Simulation summary

HSE06+SOC run on BiSeTe (C2/m), hole carriers finished: (PF/τ)_max (300 K, abs(S) ≥ 100 μV/K) = 15 ×10¹⁰ W/(m K² s)